We ran transition-state theory on r2SCAN+rVV10 on the reaction OH* + BuSH → SBu* + H2O (BuSH = butanethiol) on hydroxylated monoclinic HfO<sub>2</sub>(-111) slab with a terminal OH density of 2.3 nm⁻² and a bridging OH density of 2.3 nm⁻² (1.31 nm² cell, gas at 10 Pa) (remark: this method missed its lab check on sticking probabilities; a lower path may exist; with estimated vibrations) and found that its log10(ν / s⁻¹) of the reaction out of the adsorbed state at 250 °C is 12.6 and its log10[k(250 °C)/s⁻¹] for the adsorbed precursor state reacting is 9.9.
We ran r2SCAN+rVV10 on H2O adsorbed on a full inhibitor layer of (dimethylamino)trimethylsilane (bound by SiMe3(NMe2) + H* → SiC3H9* + C2H7N; 2.5 per nm²) on disordered RuO2 layer on Ru(0001), with 3.8 OH per nm² (a model of ruthenium's native oxide) (1.57 nm² cell) (remark: one patch of a glass that a learned potential made) and found that its difference in cell dipole moment, after minus before adsorption (positive if its positive end points outward) is -0.01 e Å, its work function change ΔΦ on adsorption is 0.02 eV, its ZPVE contribution to the adsorption energy is 0.12 eV and its harmonic adsorption entropy at 250 °C and 1 bar is -166 J/(mol K).
We ran r2SCAN+rVV10 on the reaction Hf(NMe2)4 → C8H23HfN4* + H* (by C-H scission; Hf(NMe2)4 = tetrakis(dimethylamido)hafnium) at a full inhibitor layer of aniline (bound by aniline → C6H6N* + ½ H2; 2.7 per nm²), less one molecule per cell, on bare W(110) (1.48 nm² cell) and found that its Bader partial charge on the reacting W atom in the transition-state structure is 0.21 e, its Bader partial charge on the reacting C atom in the transition-state structure is 0.17 e and its Bader partial charge on the reacting H atom in the transition-state structure is -0.22 e.
When the reaction Ru(C5H5)(CO)2* + H2 → RuH(CO)2* + CpH on a-TiO<sub>2</sub>, 4.1 OH·nm⁻², with O-Ru(C<sub>5</sub>H<sub>5</sub>)(CO)<sub>2</sub>* from CpRu(CO)2Et (O-H* + RuCpEt(CO)2 → O-Ru(C<sub>5</sub>H<sub>5</sub>)(CO)<sub>2</sub>* + C<sub>2</sub>H<sub>6</sub>) (1.46 nm² cell, gas at 10 Pa) is calculated with transition-state theory on rev-vdW-DF2//r2SCAN+rVV10 (remark: not checked against measurements; one patch of a glass that a learned potential made; with estimated vibrations), the log10 of the net turnover frequency in s⁻¹ at 150 °C, neglecting competing reactions is -22.0, the log10 of the net turnover frequency in s⁻¹ at 250 °C, neglecting competing reactions is -17.1, the log10 of the net turnover frequency in s⁻¹ at 350 °C, neglecting competing reactions is -13.9 and the log10 of the net turnover frequency in s⁻¹ at 450 °C, neglecting competing reactions is -11.4.
When the reaction [C3H3N2]* + Ru(tmm)(CO)3 → [C3H3N2]Ru(tmm)(CO)2* + CO (Ru(tmm)(CO)3 = tricarbonyl(trimethylenemethane)ruthenium) at a full inhibitor layer of imidazole (bound by imidazole → C3H3N2* + ½ H2; 6.1 per nm²) on clean copper (111) surface (1.48 nm² cell) is calculated with r2SCAN+rVV10 (remark: not checked against measurements; from a constrained structure, not a true saddle), the TS energy relative to separated reactants is 2.89 eV and the ΔE‡ (from the adsorbed state) is 3.34 eV.
When the reaction Mo(NMe2)3* + H2 → MoH(NMe2)2* + HNMe2 on wurtzite CoO(0001) with 5.7 bridging OH per nm² (a model of cobalt's native oxide), carrying the product of O-H* + Mo(NMe2)4 → O-Mo(NMe2)3* + HNMe2 (1.40 nm² cell) is calculated with HSE06-D3(BJ)//r2SCAN+rVV10 (remark: not checked against measurements; its electronic state is in doubt; the precursor's own reaction is doubtful; the reference surface relaxed to a lower form), the overall energy change of reaction from isolated reactants to isolated products is 0.16 eV.
We ran r2SCAN+rVV10 on bis(acetylacetonato)dicarbonylruthenium adsorbed on a full inhibitor layer of bis(dimethylamino)dimethylsilane (bound by SiMe2(NMe2)2 → SiC4H12N* + C2H6N*; 1.1 per nm²), less one molecule per cell, on clean TiN(100) (1.78 nm² cell) and found that its minimum O(molecule)–Ti(surface) distance is 1.87 angstrom, its precursor Ru height above the top non-hydrogen atom of the undisturbed layer is -0.2 angstrom and its net molecular charge in the adsorbed state (Bader partitioning) is -2.30 e.
When the reaction C4H10O3P* + H2O → BuPO3H2 + OH* at a full inhibitor layer of butylphosphonic acid (bound by BuPO3H2 → PC4H10O3* + ½ H2; 5.2 per nm²) on bare TaN(100), cubic phase, distorted (1.54 nm² cell, gas at 10 Pa) is calculated with transition-state theory on optB88-vdW//r2SCAN+rVV10 (remark: r2SCAN+rVV10 missed its lab check on layers' densities and losses; a structure isn't fully relaxed; its electronic state is in doubt; other bonds change too; the ideal slab's distortion is peculiar to this cell; the reference surface relaxed to a lower form), the activation energy from the local Arrhenius slope for gaseous product desorption at 250 °C is 2.61 eV and the log10 of the desorption rate constant of the gaseous product in s⁻¹ at 250 °C is -3.0.